Simulation summary

GGA-PBEsol gives InAl2P2Sb (P3m1) an elastic constant C33 of 127.3 GPa, an elastic constant C44 of 22.74 GPa, a Poisson's ratio (Hill) of 0.319, an estimated Vickers hardness (empirical correlation) of 3.885 GPa, an isotropic aggregate VP of 4.925 km/s and a speed of sound (shear waves, polycrystal) of 2.541 km/s.

LC-ωPBE+SOC gives Li2CaPbBr6 (R3) an elastic constant C33 of 30.41 GPa, an elastic constant C44 of 11.09 GPa, a Poisson's ratio (Hill) of 0.301, an isotropic aggregate VP of 2.858 km/s, a speed of sound (shear waves, polycrystal) of 1.525 km/s and a Debye temperature derived from elastic moduli of 166.1 K.